Simulation summary

compound & system & method & remark & initial-state O 1s binding-energy shift (relative to its element's mean in the defect-free film) [eV] & initial-state O 1s binding-energy shift (relative to the same atom without the defect) [eV] \\
\hline
InGaZnO₄ with an amorphous structure & O atom (bonded to 2 Ga and 1 Zn; 2.62 Å from the defect) at an O vacancy (charge +2; the missing O was bonded to 1 In, 1 Ga and 2 Zn; nearest metals Zn at 1.9 Å, Ga at 2.4 Å, Zn at 2.5 Å, In at 2.6 Å and Ga at 3.4 Å) & r²SCAN & not checked against measurements; a learned potential made the glass; includes a lasting rearrangement of the glass; without the cell's charged background, about 0.2 eV higher per unit of positive charge; with the core hole its sign may differ & 0.02 & 0.03 \\
amorphous 5:1:3 indium-gallium-zinc oxide & O atom (bonded to 2 In and 2 Zn; 3.99 Å from the defect) at an O vacancy (charge +2; the missing O was bonded to 3 In; nearest metals In at 2.3 Å, In at 2.6 Å, In at 2.6 Å, Zn at 2.9 Å and In at 2.9 Å) & r²SCAN & not checked against measurements; a learned potential made the glass; without the cell's charged background, about 0.2 eV higher per unit of positive charge; with the core hole its sign may differ & 0.03 & 0.07 \\